Simulation summary

| Crystal | Symmetry | System | Functional | Remark | Energy of formation [eV/atom] |
|---|---|---|---|---|---|
| K2RbI3 | Immm, No. 71 | - | r2SCAN+rVV10+SOC | doubtful: it includes the strain energy of another functional's geometry | -1.88 |
| ordered In0.5Ga0.5Te0.75S0.25 | Fmm2, No. 42 | - | MACE-MPA-0 (machine-learned potential) | - | -0.37 |
| AlBiS2 | P2/c | - | hybrid DFT (HSE06) | doubtful: it includes the strain energy of another functional's geometry | -0.84 |
| AgCu3Pd6Sb2 | Cm, No. 8 | - | hybrid DFT (HSE06) | - | -0.38 |
| ZnSrBaSeO6 | F-43m, No. 216 | - | MACE-MPA-0 (machine-learned potential) | - | -1.89 |
| Ca2O2Cl3 | C2/m, No. 12 | - | DFT (r2SCAN) | - | -2.09 |
| PtCo2Rh3Al6 | Cmmm | - | DFT (LDA) | doubtful: it includes the strain energy of another functional's geometry | -0.92 |
| ordered Zr0.5Hf0.5O2 | I41/a, No. 88 | - | N12 | - | -3.45 |
| WMoS3Te | Pm | - | DFT (LDA) | doubtful: it includes the strain energy of another functional's geometry | -0.84 |
| Cr2MnAg2S6 | C2/m, No. 12 | - | hybrid DFT (HSE06) | - | -0.70 |
| RhTeBr | P21/m | - | r2SCAN+D3(BJ) | - | -0.59 |
| Ta2W2MoS10 | Cm | - | r2SCAN+SOC | doubtful: it includes the strain energy of another functional's geometry | -1.05 |
| Sr2Cu2ZnO2S2 | I4/mmm | - | DFT (r2SCAN) | - | -1.66 |
| TaTiSi | P4/nmm, No. 129 | - | hybrid DFT (HSE06) | doubtful: it includes the strain energy of another functional's geometry | -0.64 |
| Cu2Ir3 | R-3m, No. 166 | - | DFT-PBEsol | - | 0.09 |
| Cu2GeSeTe2 | Imm2, No. 44 | - | rVV10 | doubtful: it includes the strain energy of another functional's geometry | -0.10 |
| In2IrO6 | Pnnm, No. 58 | - | DFT (LDA) | doubtful: it includes the strain energy of another functional's geometry | -1.42 |
| Sn4VSe10 | C2/m, No. 12 | 2D form, thickness 1 layer | rVV10 | - | -0.23 |
| MgCd4ZnTe6 | P3m1 | - | MACE-MPA-0 (machine-learned potential) | - | -0.55 |
| Pb4MgS4Se | C2/m, No. 12 | - | hybrid DFT (HSE06) | - | -0.74 |
| Al4Pt7Pd5 | Amm2, No. 38 | - | TM | - | -0.65 |
| ScTi5Zn7 | R3m | - | MACE-MPA-0 (machine-learned potential) | - | -0.16 |
| CuNi8Co4 | C2/m, No. 12 | - | DFT (r2SCAN) | - | 0.02 |
| Al4Ru5CoWTi | Pmm2, No. 25 | - | BEEF-vdW | doubtful: it includes the strain energy of another functional's geometry | -0.60 |
| Al4NiPtRu2 | R-3m, No. 166 | - | PET-OMat-S (machine-learned potential) | - | -0.78 |
| HfNi6Ge6 | P6/mmm | - | DFT-PBEsol | - | -0.42 |
| CuSc2Y | Cmcm, No. 63 | - | DFT (r2SCAN) | - | -0.14 |
| VTi2C2 | C2/m, No. 12 | - | BEEF-vdW | doubtful: it includes the strain energy of another functional's geometry | -0.67 |
| CsI4 | P21/c, No. 14 | - | TM | doubtful: it includes the strain energy of another functional's geometry | -0.96 |
| Ti3CAs | Cmcm, No. 63 | - | PET-MAD-S 1.6 (machine-learned potential) | - | -1.04 |
| NbTaScYO8 | P2, No. 3 | - | DFT-PBEsol | - | -3.27 |
| AgZn2AlSe4 | I-42m | - | r2SCAN+SOC | doubtful: it includes the strain energy of another functional's geometry | -0.78 |